DFT results

We ran ωB97X-D3(BJ) on the gas-phase ligand exchange In(CH3)3 + Al(N(CH3)2)3 → In(N(CH3)2)(CH3)2 + Al(N(CH3)2)2(CH3) and found that its distance between the In and C atoms of the reacting bond in the first reactant is 2.15 Å, its BO_Mayer(In–C) of the reacting bond in reactant 1 is 1.03, its Hirshfeld partial charge on the In atom of the first reactant is 0.60 e, its R_Al–N (reacting bond in reactant 2) is 1.78 Å, its Mayer bond order of the second reactant's reacting aluminum–nitrogen bond is 1.11 and its Hirshfeld charge on Al in the second reactant is 0.58 e.